DFT results

Formula & Case & Functional & Remark & Core-level C 1s binding-energy shift (relative to C bonded to 2 H, N and C in gaseous Hf(NEtMe)4) [eV] \\
\hline
silanol-terminated SiO$_{2}$ (α-cristobalite, (101) face) with 4.9 single ≡Si–OH sites per nm² & C atom (in C12H34HfN4; bonded to 2 H, N and C; one of 4 alike) of reacted Hf(NEtMe)4 (turned into C12H34HfN4 (with H2 from the slab, on O)), surface coverage 0.61 nm⁻² & PBEsol ΔSCF on r2SCAN+rVV10 geometries & not checked against measurements; other products may be lower & 0.97 \\